Calculations on a (110) slab of ordered Sn0.75Ge0.25 (P-4m2) with r2SCAN+rVV10 yield an IP of 4.70 eV.

With HSE06, we obtain for Sr3Ru2O9 (P-1) a calculated electronic band gap of 1.77 eV.